NaLa3GeS7 [P6_3, No. 173]
functional: r²SCAN + SOC
SO split-off energy: 0.14 eV
hole-band spin splitting: 0.00 meV
spin-splitting coefficient α_VB: 0.06 eV Å
spin splitting Δ_CB: 0.00 meV

C13H13Cl4N2OSb [P-1, No. 2]
functional: r²SCAN+rVV10
⟨V_Bader⟩(N): 14.2 Å³
⟨V_Bader⟩(H): 5.6 Å³
⟨V_Bader⟩(Sb): 20.1 Å³
⟨V_Bader⟩(C): 9.9 Å³
⟨V_Bader⟩(O): 16.4 Å³
⟨V_Bader⟩(Cl): 33.3 Å³

CaNi2Zn9 [I4_1/amd, No. 141]
functional: r²SCAN
bare intraband plasma frequency ħω_p: 3.81 eV
minimum unscreened ħω_p over polarizations: 3.64 eV
lowest plasmon energy: 12.18 eV
quasi-static Q_LSPR (−ε_1/ε_2) at 633 nm: 0.46
α_s (opaque sample): 30 %
VLT (10 nm film): 21 %

C14H14Cl2N4O4 [P2_1/c, No. 14]
functional: r²SCAN+rVV10
mean atomic volume: 10.0 Å³/atom

Mg2Ru7O18 [P-1, No. 2]
functional: r²SCAN
bulk modulus B_0: 124 GPa

CrMoSe2S2 [P-6m2, No. 187]
functional: r²SCAN+rVV10
Mo quadrupolar coupling magnitude: 4.41 MHz
highest Mo NQR frequency: 1.32 MHz
V_zz at the Se nucleus: -13.1 ×10²¹ V/m²
Se quadrupolar asymmetry parameter η_Q: 0.13
V_zz at the S nucleus: -5.70 ×10²¹ V/m²
S quadrupolar asymmetry parameter η_Q: 0.00

La2Ti2O7 [C2/m]
functional: r²SCAN
d_NN(Ti–O): 1.81 Å
d_NN(La–O): 2.40 Å

NaLa4Se5 [I4/m]
functional: r²SCAN+rVV10
CIE 1976 lightness: 46
a*: -9
CIE 1976 b* coordinate: 11
C* value in CIELAB color space: 14

Ba4AmO5 [I4, No. 79]
functional: r²SCAN
mean atoms-in-molecules (AIM) charge on Ba: 1.43 e
mean atoms-in-molecules (AIM) charge on Am: 1.60 e
mean atoms-in-molecules (AIM) charge on O: -1.46 e

V4AuC2As [P-6m2, No. 187]
functional: r²SCAN
total spin mag. moment incl. SO coupling: 0.35 μB per formula unit

HfZrCCl2 [P3m1]
functional: r²SCAN+rVV10
computed band gap: 0.00 eV

Zr3PdPt2Zn2Al [Amm2, No. 38]
functional: r²SCAN
CIE 1976 lightness: 81
a*: -1
CIE 1976 b* coordinate: 5
C* value in CIELAB color space: 5

C26H22Bi2Br6S4 [P-1, No. 2]
functional: r²SCAN+rVV10
electron effective mass m*: 1.40 m_e

Li2TaNbRu2Ge2 [P-4m2, No. 115]
functional: r²SCAN
computed smallest direct gap including spin–orbit coupling (SOC): 1.60 eV

WCo2RuP4 [P-6m2, No. 187]
functional: r²SCAN
E_f: -0.47 eV/atom

ScZrF6 [Fm-3m, No. 225]
functional: r²SCAN
Sc 3d PDOS at E_F (states/eV/Sc atom): 0.80
Zr 4d PDOS at E_F (states/eV/Zr atom): 2.17
F 2p PDOS at E_F (states/eV/F atom): 0.037

Hf3O3N2 [Cm, No. 8]
functional: HSE
computed band gap: 4.55 eV

Rb4KNp3O12 [Im-3m, No. 229]
functional: HSE
computed lowest direct bandgap: 2.88 eV

Cs3AlTi2O7 [C2/c, No. 15]
functional: r²SCAN
ΔE(VB1–VB2): 0.00 eV

KAgHfF6 [P312, No. 149]
functional: r²SCAN
electron effective mass m*: 0.72 m_e

Ba4NpN5 [I4]
functional: r²SCAN
electron eff. mass (ab plane): 4.1 m_e
electron effective mass along the c axis: 8.4 m_e

SrCaCuO2Cl2 [I4mm, No. 107]
functional: HSE
computed band gap: 2.90 eV

Rh3In2Sn [P-3m1, No. 164], 119Sn Mössbauer spectrum
functional: r²SCAN
Sn isomer shift δ (vs. CaSnO3 or SnO2): 1.31 mm/s
electric quadrupole splitting at the tin nucleus: -0.15 mm/s
V_zz at the Sn nucleus: 1.79 ×10²¹ V/m²
Sn quadrupolar asymmetry parameter η_Q: 0.00

SrY2S4 [Cmcm, No. 63]
functional: r²SCAN+rVV10
E_f: -2.47 eV/atom